Formula; Space group; Case; Theory; Remark; Result; lab value
CdGaAsS; R3m; -; DFT-HSE06; -; magnetic moment 0.00 Bohr magnetons per atom; -
zinc titanium nitride ZnTi4N3; P63/mmc; -; r2SCAN, at 300 K with vibrations; -; vibrationally corrected r²SCAN volume at 300 K 11.34 A^3/atom; -
gamma-Sr2GeSe4; -; -; DFT-r2SCAN; -; formation energy per atom -1.51 eV/atom; -
barium aluminum nitride Ba3Al2N4; Pnna; -; DFT-HSE06; -; formation energy per atom -0.96 eV/atom; -
Ba2CoTeO6; C2/m; -; DFT-HSE06; -; "mass density 6.65 g/cm^3; energy relative to competing phases -41 meV per atom"; -
YAlTeO6; P-31c; temperature: 300; DFT-HSE06; -; "lattice thermal conductivity along the most conductive direction at 300 K from the Boltzmann transport equation with HSE06 12.70 W/(m·K); orientation-averaged phonon thermal conductivity at 300 K excluding phonon-isotope scattering (BTE with the HSE06 hybrid functional) 11.79 W/(m·K); relative contribution of four-phonon processes to the scattering of heat-carrying modes at 300 K, from the Boltzmann transport equation with HSE06 2.4 %; MFP below which phonons contribute 50% of κ_lat at 300 K (HSE06, BTE) 45.8 nm; HSE06 lattice thermal conductivity in the a direction at 300 K from the phonon BTE 12.70 W/(m·K); κL along b at 300 K (BTE, HSE06) 12.70 W/(m·K)"; -
potassium manganese chromium sulfide K2MnCr2S6; Cm; temperature: 300; DFT-r2SCAN; without scattering by spins; "r2SCAN-BTE phonon thermal conductivity at 300 K, maximised over all directions 6.02 W/(m·K); average LTC at 300 K excluding isotope scattering, from r2SCAN Boltzmann transport calculations 4.59 W/(m·K); a-axis lattice thermal conductivity at 300 K (r2SCAN, phonon BTE) 6.02 W/(m·K); b-axis κl at T = 300 K obtained by solving the BTE with the r²SCAN functional 5.80 W/(m·K); lattice contribution to the c-axis thermal conductivity at 300 K from Boltzmann transport theory at the r2SCAN level 2.09 W/(m·K)"; -
Y2AuSn intermetallic; Amm2; -; DFT-PBEsol; -; "mass density 8.15 g/cm^3; energy relative to competing phases 25 meV per atom; Fermi-level density of states 0.47 per eV per atom"; -
Sr3Ag4Sn4 intermetallic; Immm; -; DFT-r2SCAN; -; formation energy per atom -0.46 eV/atom; -
alpha-Ga2O3; -; -; Boltzmann equation in r2SCAN; -; "off-diagonal fraction κOD/κL at 300 K (BTE, r2SCAN) 3.51 %; max-to-min anisotropy ratio of the phonon thermal conductivity at 300 K from r²SCAN BTE calculations 1.19; 300 K lattice thermal conductivity (LTC) in the lowest-κ direction from r2SCAN Boltzmann transport calculations 14.19 W/(m·K); average phonon linewidth-to-frequency ratio at 300 K from the Boltzmann transport equation with r2SCAN 1.97 %; directionally averaged lattice thermal conductivity κL at 300 K from the r2SCAN phonon BTE 15.11 W/(m·K)"; Ga2O3 (β, C2/m): thermal conductivity 21 W/(m K)
Bi3TeS2; P-3m1; -; r2SCAN+rVV10; -; formation energy per atom -0.30 eV/atom; -
Th3In; Pm-3m; (100) surface; r2SCAN+rVV10; -; E_surf 1.42 J/m2; -
tungsten molybdenum oxide W4MoO12; P1; -; r2SCAN+U; -; formation energy per atom -2.02 eV/atom; -
hafnium tin sulfide HfSnS3; Pnma; -; r2SCAN+rVV10; -; r2SCAN-BTE phonon thermal conductivity at 300 K, maximised over all directions 4.55 W/(m·K); -
La3PbC; Pm-3m; -; r2SCAN+rVV10; -; average volume per atom 28.4 A^3/atom; -
iridium aluminum boride Ir6Al2B; Fm-3m; -; DFT-r2SCAN; -; bulk modulus B0 292 GPa; -
Pr2O2S; P-3m1; -; DFT-HSE06; 4f levels left out; "computed smallest direct band-gap energy Eg,dir 4.52 eV; computed band gap in the presence of spin-orbit coupling 3.86 eV"; -
iron aluminum silicide Fe4AlSi3; P4/mmm; -; DFT-r2SCAN; -; formation energy per atom -0.29 eV/atom; -
RaSi2O5; C2/c; -; DFT-HSE06; -; computed smallest direct band-gap energy Eg,dir 6.26 eV; -
Ga4GeAs2Te; I-42m; -; r2SCAN+rVV10; -; r2SCAN-BTE phonon thermal conductivity at 300 K, maximised over all directions 17.41 W/(m·K); -
Li4CrSbO6; C2; -; r2SCAN+U; -; "computed smallest direct band-gap energy Eg,dir 3.71 eV; computed band gap in the presence of spin-orbit coupling 3.68 eV"; -
LiAg6Cd; C2/m; -; DFT-r2SCAN; -; formation energy per atom -0.08 eV/atom; -
Pr2Ga2Ge; Cmcm; -; DFT-r2SCAN; -; "mass density 6.84 g/cm^3; energy relative to competing phases 2 meV per atom; Fermi-level density of states 0.38 per eV per atom"; -
thallium zinc gallium oxide TlZnGaO4; R3m; -; DFT-r2SCAN; -; formation energy per atom -1.48 eV/atom; -
AlSnF5; Immm; -; DFT-r2SCAN; -; ε_elec from r2SCAN 2.50; -
indium phosphide InP; -; -; DFT-HSE06; -; "computed smallest direct band-gap energy Eg,dir 1.36 eV; mass density 4.70 g/cm^3; energy relative to competing phases -260 meV per atom"; band gap 1.34 eV (zincblende, 300 K, direct), density 4.81 g/cm³
KZn4P3; R-3m; (10-14) surface; r2SCAN+rVV10; -; valence band maximum below the vacuum level 3.70 eV; -
yttrium copper scandium telluride YCu2ScTe4; P2/m; -; r2SCAN+rVV10; -; r2SCAN-BTE phonon thermal conductivity at 300 K, maximised over all directions 2.41 W/(m·K); -
CdZnTeSe; R3m; -; DD-r2SCANH with spin-orbit coupling; -; computed VBM–CBM gap 1.69 eV; -
Al7BN8; Cm; -; DFT-r2SCAN; -; magnetic moment 0.00 Bohr magnetons per atom; -
Sr3InP3; Pnma; -; r2SCAN+rVV10; -; r2SCAN-BTE phonon thermal conductivity at 300 K, maximised over all directions 3.31 W/(m·K); -
zinc titanium nitride ZnTiN2; Pna21; -; BSE on r2SCAN; -; "X-ray linear dichroism (XLD) at the nitrogen K edge 1.32 Mb; Bethe-Salpeter exciton binding energy Eb of the first N 1s absorption peak -0.1 eV"; -